First-principles data

## amorphous Ga-Zn-O with Ga:Zn = 5:1, O atom (bonded to 3 Ga; 3.10 Å from the defect) at interstitial H (charge -1; as a hydroxyl; nearest metals Ga at 2.5 Å, Zn at 2.5 Å, Ga at 2.6 Å, Ga at 2.7 Å and Ga at 2.9 Å)
r²SCAN results
remark: not checked against measurements; a learned potential made the glass; metals trap two of the electrons; without the cell's charged background, about 0.2 eV higher per unit of positive charge; with the core hole its sign may differ
initial-state contribution to the O 1s binding energy shift from the average over O atoms in the defect-free film: 0.50 eV
initial-state ΔBE(O 1s) vs. the same atom without the defect: 0.13 eV

## an extra Rh atom in hydrogenated amorphous carbon (a-C:H) with 36% H, charge +1, Fermi level at mid-gap, mean over cells' lowest sites
r2SCAN+rVV10 on r2SCAN geometries results
remark: not checked against measurements; the glass is a bond-switching model; the glass settled further in some cells
solution energy relative to bulk Rh: 2.65 eV
solution energy (atomic Rh reference): -3.14 eV

## the reaction Ta(CH3)3Cl2* → Ta(CH2)(CH3)2Cl2* + H* on Al-terminated Al3Ta(110) precovered with 17.9 Ta per nm², 1.4 nm² cell
r2SCAN+rVV10//rev-vdW-DF2 results
remark: the same calculation in rev-vdW-DF2 missed its lab check on clean surfaces' barriers
transition-state energy referenced to the vapor-phase reactant: -6.04 eV

## single Ag adatom on α-cristobalite SiO2(101) with 2.4 OSiMe3 and 2.4 OH per nm², unreacted adsorbed state
r2SCAN+rVV10 results
remark: this method missed its lab check; an atom lies within the surface
energy gain on adsorption of an isolated atom, E(slab) + E(free atom) − E(adatom/slab): 0.46 eV